gas-phase dissociative ionization e⁻ + Ni(CO)2(NMe3) → Ni(CO)2⁺ + NMe3 + 2 e⁻ by B2GP-PLYP-D3(BJ)//ωB97X-D3(BJ) (remark: not checked against measurements; the double hybrid and the other functionals disagree) -> thermochemical threshold energy at 0 K 10.38 eV
the gas-phase dissociative electron attachment e⁻ + PtF6 → PtF5 + F⁻ by ωB97M-V//ωB97X-D3(BJ) (remark: not checked against measurements; far from the other functionals) -> thermochemical threshold energy at 0 K -1.43 eV
gas-phase EI fragmentation MoF₄Cl₂ + e⁻ → [MoF₄Cl]⁺ + Cl + 2e⁻ by B2GP-PLYP-D3(BJ)//ωB97X-D3(BJ) (remark: not checked against measurements) -> thermochemical threshold energy at 0 K 11.57 eV
loss of O⁻ from SbO₂(OH) on gas-phase electron attachment to leave neutral SbO(OH) by PBE0-D3(BJ)//ωB97X-D3(BJ) (remark: not checked against measurements) -> thermochemical threshold energy at 0 K 0.75 eV